Computed values

Zn on the Pd site (Zn(Pd)) in SrPdAgGe₂ (space group I-4m2) (1-in-5 replacement) was studied in SOGGA (remark: doubtful: it includes the strain energy of another functional's geometry), where its substitution energy equals 0.58 eV.
Within r²SCAN, Ag on the Pt site (Ag(Pt)) in PtNi₂Cu₅ (space group Pbam) (1-in-4 replacement) is found to have a substitution energy of 1.00 eV.
Te on the Sb site (Te(Sb)) (site 3 of 3) in Ga₆AlAsSb₆ (space group Imm2) (1-in-12 replacement) was studied in r²SCAN (remark: doubtful), where its substitution energy equals 0.45 eV.
Within MACE-MPA-0 (machine-learned potential), Pt on the Rh site (Pt(Rh)) (site 3 of 3) in Y₄Rh₃Pd (space group P4/mmm) (1-in-12 replacement) is found to have a substitution energy of -0.73 eV.